First-principles data

| Compound | Space group | Theory | ρ [g/cm³] | avg. NN distance rNN [Å] | Unit cell dimension a [Å] | b [Å] | Unit-cell parameter c [Å] | Average nearest-neighbor distance at the 6-coordinate Ta site [Å] |
|---|---|---|---|---|---|---|---|---|
| orthorhombic Ti2ZrTaN4 | Pmm2 | DFT (r2SCAN) | 8.445 | 2.159 | 3.009 | 5.303 | 5.225 | 2.190 |